First-principles data

| crystal | symmetry | case | measured | method | remark | result |
|---|---|---|---|---|---|---|
| monoclinic HfZr₂TiSi₄ | Pm | - | - | r2SCAN | - | cell length a 5.223 Å; unit-cell parameter b 3.747 Å; cell length c 6.866 Å |
| trigonal Ta₂CN | P3m1 | O_{N} center, -3% equibiaxial strain parallel to (0001), O doping level 25% | - | r2SCAN | - | D(E) averaged from about 0.4 eV below to about 0.4 eV above E_F 0.422 states/eV per atom |
| LiF | - | - | band gap = 13.7 eV (rock salt, mostly low-temperature values) | HSE06@PBE | - | calculated maximum gap around the Fermi energy 11.55 eV; calculated energy gap between occupied and unoccupied states 11.55 eV |
| trigonal Sn₂S₃Se | P3m1 | Ge_{Sn} center (next to 3 S and 3 Se), on 1 of 8 sublattice sites | - | HSE06@PBE | - | calculated maximum gap around the Fermi energy 1.019 eV; calculated energy gap between occupied and unoccupied states 1.019 eV |
| monoclinic AlAsN₂O(010) surface | Cc | t_film = 8.7 Å | - | HSE06@PBE | - | calculated electronic band gap 3.56 eV |
| RuNiCu2Al4 | Cmmm | Pd substituting for Cu, 25% Pd | - | r2SCAN | - | D(E) averaged from about 0.4 eV below to about 0.4 eV above E_F 0.344 states/eV per atom |
| FeTaO4 | P21/c | - | - | r2SCAN | not the ground state | net magnetization 0.83 μ_B/atom |
| trigonal InGaAlP₃ | P3m1 | Si_{Ga} center, on 1 of 4 sublattice sites | - | PBE | doubtful | total magnetization of the cell 0.332 μ_B; max. atomic spin moment m_s 0.033 μ_B |
| orthorhombic PtSi(001) surface | Pnma | t_film = 9.0 Å | - | PBEsol | doubtful: it includes the strain energy of another functional's geometry | specific surface energy 1.89 J m⁻² |
| tetragonal PbSnTe₂(110) surface | P4/mmm | t_film = 12.7 Å | - | PBEsol | - | specific surface energy 0.22 J m⁻² |
| monoclinic GaAlN₂ | Cm | Zn_{Ga} center (site 1 of 3), on 1 of 9 sublattice sites | - | MACE-MPA-0 (machine-learned potential) | - | substitution energy E_sub 1.41 eV |
| MgBrI | P3m1 | sheet, 3 layers | - | r2SCAN | doubtful | CBM depth below vacuum 2.44 eV |
| ScAg | - | thin (110)-oriented layer, ~10 Å thick, outermost Sc replaced by Mg | - | PBEsol | - | mean nearest-neighbour distance 2.854 Å; vertical height h between the lowest and highest atoms 7.035 Å; nearest-neighbour distance from a substitution site to the rest of the slab 2.905 Å |
| hcp Ni(0001) surface | - | t_film = 4.0 Å | Ni (Fm-3m): mean surface energy = 1.9 J/m² (at high temperature, weighted wire creep) | CHGNet 0.3.0 (machine-learned potential) | - | specific surface energy 1.82 J m⁻² |
| tetragonal Pb₄HfZrTi₂O₁₂ | I4mm | - | - | LDA+U | - | hole effective mass m_h* harmonically averaged over directions 0.500 m_e; enthalpy of mixing ΔH_mix from the P4mm end members Pb₂ZrTiO₆ and Pb₂HfTiO₆ 0.146 meV/atom |
| monoclinic TiSnSe₄ | P2₁/m | two-dimensional crystal, 1 monolayer | - | PBE+D3(BJ) | - | CBM depth below vacuum 5.29 eV |